DFT results

DFT-r2SCAN gives Cu2ZnSiTe2S2 [No. 5] a calculated band gap E_g of 1.03 eV.